At the SevenNet-l3i5 (machine-learned potential) level, Zr2PbBaO6 in Imm2 shows a volume per atom of 15.4 Å³ per atom.